compound; symmetry; method; mixing energy relative to AgHg2InS4 and AgHg2InSe4 in the I-42m structure [meV atom⁻¹]
AgHg2InSe2S2; Fmm2; PBEsol; 4.158